KZn2(BO3)Cl2 (R32, #155), V_K center | r²SCAN with HSE06 band edges | unpaired-spin count for q = +1: 0.00 | unpaired-spin count for q = 0: 1 | unpaired-spin count for q = -1: 0.00
tetradymite Bi2Te2S, Te_Bi center | r²SCAN+rVV10 with HSE06 band edges (remark: further charges may be stable) | unpaired-spin count for q = +1: 0.00 | unpaired-spin count for q = 0: 1
Zn2SiO4-II, Co_Zn center | r²SCAN with HSE06 band edges | unpaired-spin count for q = +2: 5 | unpaired-spin count for q = +1: 4 | unpaired-spin count for q = 0: 3
MgBeO2 (Pna21), Li on Mg's site | r²SCAN with HSE06 band edges (remark: further charges may be stable) | unpaired-spin count for q = 0: 1 | unpaired-spin count for q = -1: 0.00
LaZnSbO (P4/nmm, #129), V_O center | r²SCAN with HSE06 band edges (remark: further charges may be stable) | unpaired-spin count for q = +1: 1
WMoS4 (P-6m2, #187), Re_Mo center | r²SCAN+rVV10 with HSE06 band edges | unpaired-spin count for q = +1: 0.00 | unpaired-spin count for q = 0: 1
BaAl2Sb2O7 (R32, #155), K_Ba center | r²SCAN with HSE06 band edges (remark: further charges may be stable) | unpaired-spin count for q = 0: 1 | unpaired-spin count for q = -1: 0.00
Ba2TiSnO6 (Fm-3m), Ba vacancy | r²SCAN with HSE06 band edges | unpaired-spin count for q = +2: 0.00 | unpaired-spin count for q = -1: 1 | unpaired-spin count for q = -2: 0.00
La3CoWO6S3 (P63/m, #176), V_W center | r²SCAN with HSE06 band edges | unpaired-spin count for q = -5: 1 | unpaired-spin count for q = -6: 0.00
V2O5 (Cmcm, #63), H_i center | r²SCAN+rVV10 with HSE06 band edges (remark: further charges may be stable) | unpaired-spin count for q = +1: 0.00 | unpaired-spin count for q = 0: 1
zinc blende ZnS (F-43m, #216), As_S center | r²SCAN with HSE06 band edges | unpaired-spin count for q = 0: 1 | unpaired-spin count for q = -1: 0.00
Na2PbI4 (Cmmm, #65), V_Pb center | r²SCAN+rVV10 with HSE06 band edges | unpaired-spin count for q = +1: 1 | unpaired-spin count for q = 0: 0.00 | unpaired-spin count for q = -1: 1 | unpaired-spin count for q = -2: 0.00